Simulation summary

With transition-state theory on RPBE with r2SCAN+rVV10's prefactor, we obtain for a single Sb adatom at an A step (with a square microfacet) of Os(0001) (remark: the same calculation in r2SCAN+rVV10 missed its lab check on barriers; only a scale, as the barrier is under 3 kT) a jump rate per path over the step edge to the lower terrace at 250 °C of 8.8e+10 s⁻¹ and a jump rate per path over the step edge to the lower terrace at 400 °C of 1.7e+11 s⁻¹. Calculations on wurtzite AlN with Mg and Zr substituting for 25% and 25% of all cations, respectively, and confined to every second (0001) plane (stress-free Al24Mg12Zr12N48 supercell, coherent polarization reversal via the layered hexagonal structure) with HSE06 on r2SCAN+rVV10 geometries yield a theoretical energy gap (at the transition state) of 2.73 eV. Calculations on a Zn atom (bonded to 4 O; 3.89 Å from the defect) at an O vacancy with one H 3.3 Å away (charge -1; as H on metal; the missing O was bonded to 3 In and 1 Zn; the metals nearest to the vacant site are In at 1.8 Å, In at 1.9 Å, In at 2.0 Å, In at 3.4 Å and In at 3.5 Å) in amorphous indium zinc oxide with an atomic In:Zn ratio of 2:1 with HSE06 on r2SCAN geometries (remark: such values missed their lab check; a learned potential made the glass; metals trap two of the electrons, and in HSE06 such forms are almost never as stable as charge +1) yield a QCC C_Q for Zn-67 of -21.5 MHz. Calculations on the pair of substitutional Si on the Al site and off-centre substitutional O on the Ni site in NiAl (nickel monoaluminide) (Pm-3m) (CsCl prototype, 108-site cell, d_pair = 3.29 Å, d_sites = 2.48 Å, no host atom neighboring both defects, O adjacent to 4 Al + 1 Ni) with DFT (r2SCAN) (remark: not checked against measurements; may include binding to the vacancy beside O) yield an E_b (positive if bound) of 0.005 eV. With hybrid DFT (HSE06), we obtain for Zr-site Ga (Ga_Zr) in monoclinic zirconium(IV) oxide (net magnetization 3 μB (q = +2), 2 μB (q = +1)) (remark: the same atoms are lower as another defect) a mass-weighted atomic displacement between the relaxed +2 and +1 charge states of 2.46 amu^½ Å and a largest single-atom relaxation between charge states +2 and +1 of 0.12 Å. Calculations on the S–vacancy pair (S_Si–Va_Si) in Si (elemental silicon) (ground-state configuration in each charge state) with DFT (r2SCAN) yield a minimum principal component of the elastic dipole tensor, charge state -1, Fermi level at the valence band maximum (positive for expansion) of -19.4 eV, a middle eigenvalue of the elastic dipole tensor, charge state -1, E_F at the valence band maximum (positive for lattice expansion) of -8.8 eV and a maximum eigenvalue of the elastic dipole tensor P_ij for q = -1 and E_F = E_VBM (positive = expansive) of -4.6 eV. With r2SCAN on HSE06 geometries, we obtain for the Si–Si complex (Si_Hf–Si_Hf) in HfSiO4 (hafnium(IV) silicate) (I41/amd) (charge +1, spin 1/2, about C1 symmetry, nucleus: Hf with 8 O at 2.11 to 2.28 Å, 4.55 Å from the atom with the most spin) a Voronoi spin population of the atom of -0.001 electrons. Calculations on CH3C(O)CHCCH2 adsorbed on Si-terminated IrSi(011) (axes b < a < c) precovered with 15.3 Si per nm² (1.57 nm² cell) with rev-vdW-DF2 (remark: the surface itself rearranges; the layer is metastable) yield a net atoms-in-molecules (AIM) charge of the adsorbate of -2.67 e, a change in surface work function after adsorption of -0.24 eV and an ω_max of the adsorbate (harmonic) of 3020 cm-1. Calculations on a freestanding (111) thin film (t = 1.8 nm) of Ni (nickel) (Fm-3m) (decomposed using atomic-sphere projections, conduction along [10-1] at 300 K, film of 9 atomic planes) with DFT-PBEsol yield a G_layer/G_total (ballistic, layer 1 from the top) of 11.6 %, a G_layer/G_total (ballistic, layer 2 from the top) of 10.8 %, a G_layer/G_total (ballistic, layer 3 from the top) of 10.5 %, a G_layer/G_total (ballistic, layer 4 from the top) of 11.2 % and a G_layer/G_total (ballistic, layer 5 from the top) of 11.7 %. With LAK on r2SCAN geometries, we obtain for an O atom (bonded to 1 In and 2 Ga; 3.90 Å from the defect) at an O vacancy (charge +2; the missing O was bonded to 1 In, 1 Ga and 2 Zn; nearest metals Zn at 2.2 Å, Ga at 2.3 Å, Zn at 2.4 Å, In at 2.6 Å and Zn at 3.4 Å) in a-InGaZnO (In:Ga:Zn = 2:1:3) (remark: such values missed their lab check; a learned potential made the glass) a ¹⁷O quadrupolar coupling constant C_Q of 3.80 MHz. Calculations on a Si dangling bond (backed by one Ge, one O and one Si) near the interface of HfO2/SiO2 on Si0.5Ge0.5(001) strained to Si (0.4 Å into the Si0.5Ge0.5 from interface 4, the lower (001) face of Si0.5Ge0.5 against SiO2, total charge 0, reaction: among the atoms of Si• + HF, a step that breaks Hf-F and forms Si-F) with r2SCAN + transition-state theory with a kT/h prefactor (remark: one path at one site in one model; a more direct path may be much lower; the reactants have a lower arrangement; not checked against measurements) yield a log₁₀(k_f / s⁻¹) at 125 °C of -7.7 and a log₁₀(k_f / s⁻¹) at 400 °C of 0.9. Calculations on a surface O atom (bonded to H and 2 Zn; donating an H bond to O; 0.1 Å above the adsorbate-free surface's top heavy atom) beside the adsorbed product of the step O-Ga(NMe2)2* + H2O → O-Ga(NMe2)(OH)* + HNMe2 (earlier: Ga(NMe2)3 monomer binds at O-H and loses NMe2 as HNMe2) on hydroxylated wurtzite ZnO(0001) surface with 5.6 OH per nm² in bridge sites (surface concentration Γ = 0.92 nm⁻²) with r2SCAN on r2SCAN+rVV10 geometries (remark: the slab has an unscreened polarization field; the product may have lower forms) yield a ground-state Bader charge of O of -1.30 e and an atoms-in-molecules (AIM) charge on O with the core vacancy present and its charge counted of -0.82 e.